Computed values

β-gallium oxide in C2/m, complex formed by a Hf-for-Ga substitution and a N-for-O substitution (Hf_Ga–N_O), lowest-energy structure taken separately for each charge by hybrid DFT (HSE06) (remark: not checked against measurements) => relaxation volume (charge 0) 10.5 Å³, slope of the formation energy with tensile biaxial strain in the (001) plane (charge 0) -177 meV/%, slope of the formation energy with tensile strain under uniaxial stress along [100] (charge 0) -42 meV/%
ordered Hf0.5Zr0.5O2 in Pc, complex formed by a C-for-O substitution and a Ta-for-Hf substitution (C_O–Ta_Hf), ordered phase of the alloy, minimum-energy defect configuration at each q by DD-r2SCAN (remark: not checked against measurements) => relaxation volume (charge +3, Fermi level at the valence band top) 4.0 Å³, relaxation volume (charge +3, Fermi level at the conduction band bottom) 10.5 Å³, slope of the formation energy with tensile biaxial strain in the (001) plane (charge +3, Fermi level at the valence band top) -92 meV/%, slope of the formation energy with tensile strain under uniaxial stress along [100] (charge +3, Fermi level at the valence band top) -47 meV/%
WC-type tantalum nitride, complex formed by a P-for-N substitution and a N vacancy (P_N–V_N), in the lowest-lying minimum on its diffusion path by RPBE (remark: a rival form or path lies close; a doubtful electronic state; not checked against measurements) => relaxation volume 10.9 Å³
wurtzite ZnO in P63mc, Re on Zn's site, in its lowest form at each charge by hybrid DFT (HSE06) (remark: not checked against measurements) => relaxation volume (charge +3, Fermi level at the valence band top) 18.1 Å³, relaxation volume (charge +3, Fermi level at the conduction band bottom) 25.9 Å³, slope of the formation energy with tensile biaxial strain in the (001) plane (charge +3, Fermi level at the valence band top) -264 meV/%, slope of the formation energy with tensile strain under uniaxial stress along [100] (charge +3, Fermi level at the valence band top) -74 meV/%
monoclinic HfO2 in P21/c, Al on Hf's site next to Ta on Hf's site, in its lowest form at each charge by DD-r2SCAN (remark: the pair may not be bound; not checked against measurements) => relaxation volume (charge -2, Fermi level at the valence band top) 0.3 Å³, relaxation volume (charge -2, Fermi level at the conduction band bottom) -2.2 Å³
rutile tin dioxide in P42/mnm, Rh-for-Sn substitution (Rh_Sn), lowest-energy structure taken separately for each charge by DD-r2SCAN (remark: not checked against measurements) => relaxation volume (charge -1, Fermi level at the valence band top) -1.7 Å³, relaxation volume (charge -1, Fermi level at the conduction band bottom) -10.3 Å³, slope of the formation energy with tensile biaxial strain in the (001) plane (charge -1, Fermi level at the valence band top) 27 meV/%, slope of the formation energy with tensile strain under uniaxial stress along [100] (charge -1, Fermi level at the valence band top) 5 meV/%
zincblende aluminum arsenide, In interstitial defect (In_i), in the lowest-lying minimum on its diffusion path by DD-r2SCAN (remark: a rival form or path lies close; not checked against measurements) => relaxation volume (charge +1, Fermi level at the valence band top) 24.5 Å³, relaxation volume (charge +1, Fermi level at the conduction band bottom) 21.6 Å³
sphalerite zinc telluride, complex formed by a Cl-for-Te substitution and a H interstitial defect (Cl_Te–H_i), lowest-energy structure taken separately for each charge by DFT (r2SCAN) (remark: not checked against measurements) => relaxation volume (charge 0) -3.2 Å³, slope of the formation energy with tensile biaxial strain in the (001) plane (charge 0, minimum over orientations) -33 meV/%, slope of the formation energy with tensile biaxial strain in the (001) plane (charge 0, maximum over orientations) 93 meV/%, slope of the formation energy with tensile strain under uniaxial stress along [110] (charge 0, minimum over orientations) -16 meV/%, slope of the formation energy with tensile strain under uniaxial stress along [110] (charge 0, maximum over orientations) 71 meV/%
4H-silicon carbide, complex formed by a P-for-Si substitution and a N interstitial defect (P_Si–N_i), lowest-energy structure taken separately for each charge by DFT (r2SCAN) (remark: not checked against measurements) => relaxation volume (charge 0) 8.3 Å³, slope of the formation energy with tensile biaxial strain in the (001) plane (charge 0) -341 meV/%, slope of the formation energy with tensile strain under uniaxial stress along [100] (charge 0, minimum over orientations) -221 meV/%, slope of the formation energy with tensile strain under uniaxial stress along [100] (charge 0, maximum over orientations) 33 meV/%
diamond cubic silicon, complex formed by substitutional Sb and a C interstitial defect (Sb_Si–C_i), lowest-energy structure taken separately for each charge by DFT (r2SCAN) => relaxation volume (charge -1, Fermi level at the valence band top) 16.4 Å³, relaxation volume (charge -1, Fermi level at the conduction band bottom) 19.2 Å³, slope of the formation energy with tensile biaxial strain in the (001) plane (charge -1, Fermi level at the valence band top, minimum over orientations) -222 meV/%, slope of the formation energy with tensile biaxial strain in the (001) plane (charge -1, Fermi level at the valence band top, maximum over orientations) 68 meV/%, slope of the formation energy with tensile strain under uniaxial stress along [110] (charge -1, Fermi level at the valence band top, minimum over orientations) -107 meV/%, slope of the formation energy with tensile strain under uniaxial stress along [110] (charge -1, Fermi level at the valence band top, maximum over orientations) 65 meV/%
zinc-blende GaAs in F-43m, Zr on Ga's site, in its lowest form at each charge by DFT (r2SCAN) => relaxation volume (charge +1, Fermi level at the valence band top) 15.0 Å³, relaxation volume (charge +1, Fermi level at the conduction band bottom) 32.7 Å³, slope of the formation energy with tensile biaxial strain in the (001) plane (charge +1, Fermi level at the valence band top) -78 meV/%, slope of the formation energy with tensile strain under uniaxial stress along [110] (charge +1, Fermi level at the valence band top) -38 meV/%
cubic tungsten mononitride in Pm-3m, Ar interstitial defect (Ar_i), energetically most favorable site, Ar dislodges N and takes its place, 4 W and 9 N around Ar, host N moved off regular sites by DFT (r2SCAN) (remark: rough, from a coarse k-mesh) => relaxation volume 16.8 Å³